Within GGA-PBEsol, Zr6Ti4CuAg (space group I4/mmm) is found to have a formation energy of -0.01 eV per atom.
Within PET-OMAD-S (machine-learned potential), PbCd3Se4 (space group Cm) is found to have a formation energy of -0.48 eV per atom.
rhombohedral ZnSnN2 (space group R-3m, rhombohedral) was studied in LDA (remark: doubtful: it includes the strain energy of another functional's geometry), where its formation energy equals 0.01 eV per atom.
ZnHgS2 (space group I-42d) was studied in GGA-PBEsol, where its formation energy equals -0.51 eV per atom.